DFT results

formula & symmetry & case & functional & result \\
\hline
MnFe2Ni9 & P2/m & Cu dopant on a Ni site (Cu_Ni) (site 2 of 4), 1-in-18 replacement & PBE & density of states within about 0.4 eV of the Fermi level 0.803 states/eV per atom; spin polarisation near the Fermi level -40.67 %; net spin moment of the cell 28.79 μB; largest spin moment on one atom 3.290 μB \\
MgS & P63mc & - & PBE0 & calculated widest gap near the Fermi level 5.231 eV; calculated gap between filled and empty levels 5.231 eV \\